DFT results

Sc3MoN4 (P2/c), (110) surface, 7.9 Å film by PET-OMAD-S (machine-learned potential) -> surface energy 2.12 J/m2